compound	space group	method	volume [Å³/atom]
L12 Cu$_3$Ag	#221	PET-MAD-S 1.6 (machine-learned potential)	13